First-principles data

[HSE] niobium oxide Nb2O5 (C2): theoretical minimum direct band gap = 3.73 eV [lab value: Nb2O5 (orthorhombic, Pbam): band gap = 3.5 eV]
[r²SCAN] LiAuS2 (C2/m): formation energy = -0.6 eV/atom
[r²SCAN+D4] YBiO2Cl2 (P4/nmm): volume = 18 Å³ per atom
[r²SCAN] scandium copper carbide Sc3CuC4 (Immm): ρ = 4.46 g/cm3, cohesive energy = 6.24 eV/atom, density of states at the Fermi energy = 0.315 per eV per atom
[HSE] monoclinic BaCO3 (P21/m): theoretical band gap = 6.3 eV
[r²SCAN] Hg2MoTe2O8 (C2/c): theoretical band gap = 2.5 eV
[r²SCAN+rVV10] AgCuSb2S4 (Pmn21): volume = 22 Å³ per atom
[HSE] calcium zinc oxide CaZn2O3 (Cmc21): theoretical band gap = 3.5 eV
[GGA-PBEsol] ThB6 (Pm-3m): ρ(300 K) for 8 nm × 8 nm wire = 19.2 μΩ·cm
[PBEsol with the coupling to phonons] lanthanum iridium germanide LaIrGe (I41md): γ = 5.73 mJ/(mol K²)
[r²SCAN+rVV10 with independent particles and HSE06's gap, where absorption reaches 1 per μm] potassium lutetium hafnium oxide K2Lu2HfO6 (C2/m), gap: HSE06, wavelength: 589, thickness: 500 (remark: by direct transitions alone, 0.08 eV above the indirect gap): photon energy at which the absorption coefficient reaches 1 μm⁻¹ = 5.93 eV
[r²SCAN+D4] NH4ICl2 (P-421m): volume = 18 Å³ per atom